DFT results

Compound	Symmetry	Functional	DOS(E_F) [per eV per atom]
NiPd14Zn	Amm2	r2SCAN meta-GGA	1.02
orthorhombic Zr2PtZn	Amm2	r2SCAN meta-GGA	0.82
CaPt2GaGe	P4/nmm	r2SCAN meta-GGA	0.56
monoclinic NiSbTe	P2_1/c	r2SCAN meta-GGA	0.56
filled skutterudite BaRu4Sb12	-	r2SCAN meta-GGA	0.38
orthorhombic YbOsO3	Cmcm	r2SCAN meta-GGA	1.01
PtZnGa2	Cmcm	r2SCAN meta-GGA	0.27
rhombohedral Sr2CaPd8Pt	R-3m	r2SCAN meta-GGA	0.73
tetragonal CrPd9Te2	P4/mmm	r2SCAN meta-GGA	0.80
monoclinic Ti6VMn2	C2/m	r2SCAN meta-GGA	0.99
tetragonal Sr3Nb5O15	P4/mbm	r2SCAN meta-GGA	0.11
tetragonal TaRhPt2	P4/mmm	r2SCAN meta-GGA	0.19
WP2	Cmc21	r2SCAN meta-GGA	0.18
orthorhombic SrMg2Al	Cmcm	r2SCAN meta-GGA	0.47
monoclinic CrPd2Pt8	C2/m	r2SCAN meta-GGA	1.32
tetragonal Cu2MnAlSe4	I-42m	r2SCAN meta-GGA	0.41